DFT results

| crystal | theory | remark | Eth (thermochemical, 0 K) [eV] |
|---|---|---|---|
| gas-phase dissociative ionization e⁻ + InMe(SMe) → InMe + SMe⁺ + 2 e⁻ | B2GP-PLYP-D3(BJ)//ωB97X-D3(BJ) | not checked against measurements | 10.68 |
| gas-phase EI fragmentation pathway Rh(CO)₃(NO) + e⁻ → [Rh(CO)₃]⁺ + NO + 2e⁻ | r2SCAN-D4//ωB97X-D3(BJ) | not checked against measurements | 9.66 |
| fragmentation of an isolated VO(OH) molecule into VO⁻ and OH upon electron attachment | ωB97M-V//ωB97X-D3(BJ) | not checked against measurements | 3.42 |
| gas-phase ion-pair formation e⁻ + SiH3(iBu) → SiH2(iBu)⁺ + H⁻ + e⁻ | PBE0-D3(BJ)//ωB97X-D3(BJ) | not checked against measurements | 9.89 |